DFT results

We ran r2SCAN+rVV10 on an F atom (in BF2; bonded to B, and to Si of the surface) of reacted BF3 (split into BF2 (on N and Si) and F (on Si)) on pristine (0001) facet of β-phase Si$_{3}$N$_{4}$ (surface coverage 0.67 nm⁻²) (remark: the surface is metastable, as it has a lower form; other products may be lower) and found that its bond length F-B is 1.44 Å, its bond length F-Si (to the surface) is 1.84 Å and its height above the adsorbate-free surface's top heavy atom is 0.9 Å.